Computed values

r2SCAN gives the O(i) defect in cubic Y2O3 (Ia-3, No. 206) (charge -2, atom: Y with 7 O at 2.22 to 2.51 Å, 2.2 Å from the defect) a net Bader charge on Y in the ground state of 2.21 e and a change in Y Bader charge relative to the perfect crystal of 0.01 e.